## YScRhNi in F-43m, cubic, scandium-site niobium, 1 of 8 replaced
SOGGA results
mean density of states in a window of roughly ±0.4 eV centred on E_F: 0.691 states/eV per atom